Simulation summary

Task: estimate the r2SCAN+rVV10 result for tetragonal GaNiPdMn (space group I-4m2, tetragonal).
Answer: mean atomic volume 13.2 A^3/atom

Task: estimate the r²SCAN result for orthorhombic W2Nb (space group Cmmm, orthorhombic).
Answer: a 3.202 Å, unit-cell edge length b 13.60 Å, unit-cell parameter c 4.540 Å, mass per unit volume 15.47 g/cm^3, mean nearest-neighbor separation 2.762 Å and shortest interatomic distance 2.748 Å

Q: What does GGA-PBEsol give for silicon replacing gallium (site 1 of 3) in a sheet of ordered In0.25Ga0.75Se (with 8.33% silicon) (remark: doubtful)?
A: The electron work function is 4.05 eV.

Q: What does HSE give for a neutral aluminum antisite on the gallium site (site 1 of 5) in monoclinic AlGa5As5Sb (space group Pm, monoclinic) (simulation box of 24 atoms)?
A: The calculated largest energy gap near the Fermi level is 1.135 eV and the calculated energy gap between occupied and unoccupied states is 1.135 eV.

Q: What does MVS give for the (010) surface of Si2CGe (space group C2/m) (3.5 Å film)?
A: The electron work function is 4.97 eV.

Task: estimate the GGA-PBEsol result for the neutral tellurium self-interstitial in orthorhombic SnPb3SeTe3 (space group Pmm2, orthorhombic) (relative to the pure elements, supercell of 32 atoms).
Answer: ΔE_f 1.59 eV

Q: What does r²SCAN give for a neutral cobalt antisite on the manganese site in monoclinic CoMnP6 (space group C2/m, monoclinic) (simulation box of 32 atoms)?
A: The average outward movement of the atoms coordinating the defect site is -0.064 Å and the greatest distance moved by any host atom is 0.079 Å.

Task: estimate the MS-B86bl result for Y3Cu4Si2Ge2 (space group Cm) (remark: doubtful: it includes the strain energy of another functional's geometry).
Answer: E_form -0.66 eV/atom

Task: estimate the PET-OMat-S (machine-learned potential) result for tetragonal Fe5Cr4 (space group I4/mmm, tetragonal).
Answer: shear modulus (VRH average) 89.52 GPa, VRH Young's modulus 225.9 GPa, elastic stiffness coefficient c11 257.5 GPa, elastic stiffness coefficient c12 103.9 GPa, elastic stiffness coefficient c13 108.4 GPa and elastic stiffness coefficient c33 268.2 GPa

Q: What does r²SCAN give for germanium replacing arsenic in cubic Cu3AsS4 (space group P-43m, cubic) (1 in every 4 substituted)?
A: The DOS within ~0.4 eV of E_F is 0.383 states/eV per atom.

Task: estimate the r2SCAN+D4 result for a sheet of orthorhombic BiSbTe3 (space group Pmn21, orthorhombic) (2 layers thick).
Answer: ionization energy 4.98 eV

Task: estimate the GGA-PBEsol result for Cd substituting for Al in MgAg6Al (space group P4/mmm) (1 in 4).
Answer: DOS within ~0.4 eV of E_F 0.286 states/eV per atom

Task: estimate the HSE12s result for the (100) surface of Al2BP3 (space group Imm2) (5.4 Å film).
Answer: calculated smallest direct gap 0.977 eV

Task: estimate the HSE result for the (001) surface of Ba2In2O5 (space group C2/m) (17.8 Å film).
Answer: CBM depth below vacuum 3.21 eV

Task: estimate the HISS result for a neutral chlorine monovacancy (2-fold site) in monoclinic Cd3AsCl2Br (space group Pm, monoclinic) (simulation box of 28 atoms).
Answer: calculated energy gap between occupied and unoccupied states 1.065 eV, net magnetic moment of the simulation cell (spin only) 1 Bohr magnetons and maximum spin magnetic moment on a single atom 0.144 Bohr magnetons

Task: estimate the HSE03 result for the (100) surface plane of tetragonal AlIn4P4As (space group I-4m2, tetragonal) (8.3 Å thick film).
Answer: CBM depth below vacuum 3.87 eV

Task: estimate the PBEsol+D3 result for a sheet of AuGaTe2 (space group Ibam) (1 layer).
Answer: hole effective mass (harmonic mean over directions) 0.246 mₑ

Task: estimate the SG4 result for silicon replacing carbon (next to 2 Nb, 3 Ta and 1 Ti) in triclinic TiNb2Ta3C6 (space group P-1, triclinic) (1 in every 12 substituted) (remark: doubtful: it includes the strain energy of another functional's geometry).
Answer: substitution energy E_sub 3.26 eV

Task: estimate the PBEsol+SOC result for double perovskite CoFeLa2O6 (space group R-3, rhombohedral).
Answer: maximum spin magnetic moment on a single atom 3.556 Bohr magnetons and magnitude of the largest atomic orbital magnetic moment 0.052 Bohr magnetons

Q: What does HSE give for the (110) surface plane of tetragonal ordered PbS0.5Se0.5 (space group P4/nmm, tetragonal) (12.3 Å thick film)?
A: The ionization energy is 4.77 eV.

Q: What does PET-OMat-S (machine-learned potential) give for Pd substituting for Au in Nb6RhAu (space group Pm-3) (1 in 4)?
A: The substitution energy E_sub is -0.26 eV.

Task: estimate the GGA-PBEsol result for trigonal Sc2YS3 (space group P-3m1, trigonal).
Answer: DOS within ~0.2 eV of E_F 0.464 states/eV per atom

Task: estimate the r2SCAN+SOC result for the (110) surface of PtAg5 (space group P4/mmm) (6.0 Å film) (remark: doubtful: it includes the strain energy of another functional's geometry).
Answer: surface energy 1.19 J m-2

Task: estimate the SevenNet-0 (machine-learned potential) result for orthorhombic Ti2Nb3ZrGe4 (space group Amm2, orthorhombic).
Answer: transverse wave speed c_T in a polycrystalline solid 2.420 km s⁻¹ and θ_D^el 313.2 K